Calculated properties

According to r2SCAN with semicore states, an O atom (bonded to 1 In, 2 Ga and 1 Zn at 1.87 to 2.36 Å) in a-InGaZnO<sub>4</sub> at a low density of 5.53 g/cm³ (sample 8, generated by quenching, no defect introduced) (remark: such values missed their lab check; a learned potential made the glass) has a quadrupole coupling C_Q of ¹⁷O of -1.21 MHz.